ωB97X-D3(BJ) run on gaseous GeH2(OH)2 finished: total dipole moment = 0.04 D
ωB97X-D3(BJ) run on gaseous Ta(CH3)2Cl2F finished: total dipole moment = 1.54 D
ωB97X-D3(BJ) run on gaseous Rh(CH2CHCHCH2)I finished: total dipole moment = 5.59 D
ωB97X-D3(BJ) run on gaseous SiF3NHN(CH3)2 finished: total dipole moment = 3.74 D
ωB97X-D3(BJ) run on gaseous triplet CuHCpI (remark: a species has a lower, rearranged form; a species is a high-lying triplet, not what would really form) finished: total dipole moment = 6.26 D
ωB97X-D3(BJ) run on gaseous RhO(EtCp) finished: total dipole moment = 5.11 D